DFT results

According to HSE06 ΔSCF on r²SCAN+rVV10 geometries, an O atom (in O2; bonded to O, and to Si of the surface) of reacted O3 (split into O2 (on Si) and H2NO (with NH2 from the slab, with no bond to the surface)) on amorphous Si2N2O slab with 1.7 NH2/nm², 3.4 OH/nm² and 3.4 NH/nm² on its surface (coverage 0.85 × 10¹⁴ cm⁻²) (remark: not checked against measurements; one small patch, and a learned potential made the glass; the surface is metastable, as it has a lower form; other products may be lower) has an O 1s core-electron binding energy shift (ΔCEBE) relative to O bound to O in an isolated O3 molecule of -3.81 eV.